{"formula": "rock salt NaBr", "sg": "Fm-3m", "xc": "r2SCAN+rVV10", "theoretical density [g cm⁻³]": 3.33, "energy above the convex hull of competing phases [meV per atom]": -456, "cohesive energy Ec [eV/atom]": 3.11, "experiment": "density = 3.203 g/cm³ (cubic, 298 K), cohesive energy = 581 kJ/mol (heats of formation)"}